Calculated properties

According to HSE06, the (010) surface plane of MgY2Te4 in C2/m (6.4 Å film) has a calculated energy band gap of 2.06 eV.

According to HSE12, LuFe4Ge2 in P4_2/mnm has a calculated energy band gap of 0.00 eV.

According to HSE06, the (110) surface plane of Nb10C7 in C2/m (9.7 Å film) has a calculated energy band gap of 0.00 eV.

At the optB88-vdW level, BaPdInGa in R3m shows a calculated energy band gap of 0.00 eV.

At the HSE06 level, the (11-20) surface of BaMgAuAg in R3m (7.1 Å film) shows a calculated energy band gap of 0.00 eV.

At the HSE06 level, the (110) surface plane of Y8RuCu2 in C2/m (9.6 Å film) shows a calculated energy band gap of 0.00 eV.

At the HSE06 level, the (10-10) surface plane of Sc3NiAl3Si2 in P-62m (22.7 Å film) shows a calculated energy band gap of 0.00 eV.

According to HSE06, the (110) surface plane of Nb5Mo3 in P4/mmm (4.5 Å film) has a calculated energy band gap of 0.00 eV.

According to HSE06, the (101) surface of CoPd4Al5 in P4/mmm (5.8 Å film) has a calculated energy band gap of 0.00 eV.

At the HISS level, the (100) surface plane of YHOSe in P2_1/m (20.6 Å film) shows a calculated energy band gap of 3.51 eV.

According to HSE06, the (010) surface plane of Au4Cu2Zn3 in C2/m (3.8 Å film) has a calculated energy band gap of 0.00 eV.

According to TASK, a slab model of the (001) surface of BaMgS2 (about 9 Å thick (on the ordered crystal's own axes), with Ca for the outermost Ba) has a calculated energy band gap of 3.51 eV.

According to HISS, Pd13Ni2 in P-1 has a calculated energy band gap of 0.00 eV.

According to HSE06, NbMoAl6 in C2/m has a calculated energy band gap of 0.00 eV.

According to HSE06, the (110) surface plane of Ti3Ta2Ru4Co in P4mm (4.3 Å film) has a calculated energy band gap of 0.00 eV.

At the HSE06 level, the (100) surface plane of YIr3 in C2/m (4.3 Å film) shows a calculated energy band gap of 0.00 eV. Experimentally, bulk YIr3 (R-3m) has a band gap of 0 eV (a metal, no gap).